formula & system & functional & remark & QCC C_Q for In-115 [MHz] \\
\hline
a-InGaZnO4 (low density, 4.75 g/cc) & In atom (bonded to 5 O at 2.03 to 2.32 Å), quenched structure 4, no defects & LAK on r²SCAN geometries & such values missed their lab check, which had only other elements; a learned potential made the glass & 281 \\